formula, space group, theory, density of states within about 0.2 eV of the Fermi level [states/eV per atom]
Ga₃NAs₂, "P3m1, trigonal", MS-PBEl, 0.092